{"formula": "InS", "sg": "P-6m2", "xc": "r2SCAN+rVV10", "dE_g/dP [meV/GPa]": -33.4, "calculated volume deformation potential of the band gap aV [eV]": 0.93, "calculated dE_g^dir/d ln V [eV]": 0.93, "bulk modulus of elasticity [GPa]": 27.8}
{"formula": "In2SnSe3", "sg": "P21/m", "xc": "r2SCAN+rVV10", "dE_g/dP [meV/GPa]": -99.5, "calculated volume deformation potential of the band gap aV [eV]": 2.50, "calculated dE_g^dir/d ln V [eV]": 3.56, "bulk modulus of elasticity [GPa]": 25.1}
{"formula": "C10H13NOS", "sg": "P-1", "xc": "r2SCAN+rVV10", "dE_g/dP [meV/GPa]": -130, "calculated volume deformation potential of the band gap aV [eV]": 1.37, "calculated dE_g^dir/d ln V [eV]": 1.42, "bulk modulus of elasticity [GPa]": 10.6}
{"formula": "CsMo2O13P3", "sg": "P2/c", "xc": "r2SCAN+U", "dE_g/dP [meV/GPa]": 64.5, "calculated volume deformation potential of the band gap aV [eV]": -1.06, "calculated dE_g^dir/d ln V [eV]": -0.92, "d ln M/d ln V": 0.01, "bulk modulus of elasticity [GPa]": 16.4}
{"formula": "InNi2SbO6", "sg": "R3", "xc": "r2SCAN+U", "dE_g/dP [meV/GPa]": 20.8, "calculated volume deformation potential of the band gap aV [eV]": -3.86, "calculated dE_g^dir/d ln V [eV]": -3.90, "d ln M/d ln V": 0.08, "bulk modulus of elasticity [GPa]": 185}
{"formula": "Ba5Mg2Sb5F", "sg": "Cmcm", "xc": "r2SCAN+rVV10", "dE_g/dP [meV/GPa]": -26.5, "calculated volume deformation potential of the band gap aV [eV]": 0.97, "calculated dE_g^dir/d ln V [eV]": 0.84, "bulk modulus of elasticity [GPa]": 36.5}
{"formula": "WVZn2O6", "sg": "P2_1/c", "xc": "r2SCAN+U", "dE_g/dP [meV/GPa]": -5.1, "calculated volume deformation potential of the band gap aV [eV]": 1.04, "calculated dE_g^dir/d ln V [eV]": -0.12, "d ln M/d ln V": 0.30, "bulk modulus of elasticity [GPa]": 204}
{"formula": "V2Se9", "sg": "C2/c", "xc": "r2SCAN+rVV10", "dE_g/dP [meV/GPa]": -125, "calculated volume deformation potential of the band gap aV [eV]": 2.20, "calculated dE_g^dir/d ln V [eV]": 2.00, "d ln M/d ln V": 0.70, "bulk modulus of elasticity [GPa]": 17.6}
{"formula": "Co2O3", "sg": "R-3c", "xc": "r2SCAN+U", "dE_g/dP [meV/GPa]": 7.0, "calculated volume deformation potential of the band gap aV [eV]": -1.93, "calculated dE_g^dir/d ln V [eV]": -1.78, "bulk modulus of elasticity [GPa]": 276}
{"formula": "ilmenite-type TiNiO3", "xc": "r2SCAN+U", "dE_g/dP [meV/GPa]": -5.8, "calculated volume deformation potential of the band gap aV [eV]": 1.15, "calculated dE_g^dir/d ln V [eV]": 1.21, "d ln M/d ln V": 0.06, "bulk modulus of elasticity [GPa]": 199}
{"formula": "Au2BaGeTe2Se2", "sg": "C2", "xc": "r2SCAN+rVV10", "dE_g/dP [meV/GPa]": -85.3, "calculated volume deformation potential of the band gap aV [eV]": 2.35, "bulk modulus of elasticity [GPa]": 27.5}
{"formula": "K3Na(SeO3)2", "sg": "P-3m1", "xc": "r2SCAN", "dE_g/dP [meV/GPa]": -11.7, "calculated volume deformation potential of the band gap aV [eV]": 0.38, "calculated dE_g^dir/d ln V [eV]": -0.15, "bulk modulus of elasticity [GPa]": 32.7}
{"formula": "Os2Rb3Br9", "sg": "P6_3/mmc", "xc": "r2SCAN+rVV10", "dE_g/dP [meV/GPa]": -59.6, "calculated volume deformation potential of the band gap aV [eV]": 1.10, "calculated dE_g^dir/d ln V [eV]": 0.63, "bulk modulus of elasticity [GPa]": 18.5}
{"formula": "C11H15NO2", "sg": "P2_1", "xc": "r2SCAN+rVV10", "dE_g/dP [meV/GPa]": -39.4, "calculated volume deformation potential of the band gap aV [eV]": 0.54, "calculated dE_g^dir/d ln V [eV]": 0.54, "bulk modulus of elasticity [GPa]": 13.8}
{"formula": "NdP3O9", "sg": "C222_1", "xc": "r2SCAN", "remark": "4f levels left out", "dE_g/dP [meV/GPa]": 44.4, "calculated volume deformation potential of the band gap aV [eV]": -3.30, "calculated dE_g^dir/d ln V [eV]": -3.28, "bulk modulus of elasticity [GPa]": 74.3}
{"formula": "CuFe2P4O14", "sg": "P2_1/c", "xc": "r2SCAN+U", "dE_g/dP [meV/GPa]": 18.9, "calculated volume deformation potential of the band gap aV [eV]": -1.15, "d ln M/d ln V": 0.02, "bulk modulus of elasticity [GPa]": 60.6}
{"formula": "Ac3AuO6", "sg": "P2/m", "xc": "r2SCAN", "dE_g/dP [meV/GPa]": 21.0, "calculated volume deformation potential of the band gap aV [eV]": -2.30, "calculated dE_g^dir/d ln V [eV]": -3.14, "bulk modulus of elasticity [GPa]": 110}
{"formula": "Ga2La4O9 cuspidine", "xc": "r2SCAN", "dE_g/dP [meV/GPa]": 25.5, "calculated volume deformation potential of the band gap aV [eV]": -2.93, "calculated dE_g^dir/d ln V [eV]": -3.14, "bulk modulus of elasticity [GPa]": 115}
{"formula": "C12H38B4N2O6", "sg": "P-1", "xc": "r2SCAN+rVV10", "dE_g/dP [meV/GPa]": 58.7, "calculated volume deformation potential of the band gap aV [eV]": -0.65, "calculated dE_g^dir/d ln V [eV]": -0.88, "bulk modulus of elasticity [GPa]": 11.1}
{"formula": "CuYPbS3", "sg": "Pnma", "xc": "r2SCAN", "dE_g/dP [meV/GPa]": -20.7, "calculated volume deformation potential of the band gap aV [eV]": 1.24, "calculated dE_g^dir/d ln V [eV]": 1.19, "bulk modulus of elasticity [GPa]": 59.7}
{"formula": "CuBa2F6", "sg": "C2/m", "xc": "r2SCAN", "dE_g/dP [meV/GPa]": -10.0, "calculated volume deformation potential of the band gap aV [eV]": 0.78, "calculated dE_g^dir/d ln V [eV]": 0.77, "d ln M/d ln V": 0.00, "bulk modulus of elasticity [GPa]": 77.7}
{"formula": "C14H10O4N2", "sg": "P-1", "xc": "r2SCAN+rVV10", "dE_g/dP [meV/GPa]": -28.9, "calculated volume deformation potential of the band gap aV [eV]": 0.42, "calculated dE_g^dir/d ln V [eV]": 0.06, "bulk modulus of elasticity [GPa]": 14.5}
{"formula": "PbCs2O2", "sg": "P-1", "xc": "r2SCAN+rVV10", "dE_g/dP [meV/GPa]": 12.8, "calculated volume deformation potential of the band gap aV [eV]": -0.27, "calculated dE_g^dir/d ln V [eV]": -0.27, "bulk modulus of elasticity [GPa]": 21.3}
{"formula": "Ag3Sc3Sb4", "sg": "I-43d", "xc": "r2SCAN", "dE_g/dP [meV/GPa]": -1.1, "calculated volume deformation potential of the band gap aV [eV]": 0.09, "calculated dE_g^dir/d ln V [eV]": -1.21, "bulk modulus of elasticity [GPa]": 77.5}